{"compound": "Mg diffusion in bulk Al", "method": "RPBE", "remark": "the same calculation in r2SCAN missed its lab check", "relative energy of substitutional Mg, referenced to the most stable Mg state there [eV]": 0.00, "energy difference between the substitutional Mg–vacancy pair on Al sites and the most stable state of Mg there [eV]": 0.63}
{"compound": "Mg interface diffusion at the Cu(111) ∥ Ru(0001) CSL interface", "system": "matched at 13:12 surface cells, rotated by 16.1°, Ru strained by -2.7% and -2.7%", "method": "r2SCAN meta-GGA", "remark": "this method missed its lab check; an idealized interface", "relative energy of substitutional Mg, referenced to the most stable Mg state there [eV]": 0.00, "energy difference between the substitutional Mg–vacancy pair on Cu sites and the most stable state of Mg there [eV]": 0.66}
{"compound": "diffusion of Mg along the Cu(111)–TaN(0001) coincidence boundary, with N-terminated WC-type TaN", "system": "matched at 4:3 surface cells, rotated by 30°, TaN strained by -0.6% and -0.6%", "method": "r2SCAN meta-GGA", "remark": "this method missed its lab check; an idealized interface", "relative energy of substitutional Mg, referenced to the most stable Mg state there [eV]": 0.00, "energy difference between the substitutional Mg–vacancy pair on Cu sites and the most stable state of Mg there [eV]": 0.14}
{"compound": "Mg grain-boundary diffusion in fcc Cu along the Σ5 (310)[001] symmetric tilt boundary", "method": "DFT (PBEsol)", "remark": "the same calculation in r2SCAN missed its lab check", "relative energy of substitutional Mg, referenced to the most stable Mg state there [eV]": 0.00, "energy difference between the substitutional Mg–vacancy pair on Cu sites and the most stable state of Mg there [eV]": 0.46, "energy difference between the Mg interstitial or interstitialcy and the most stable state of Mg there [eV]": 0.23}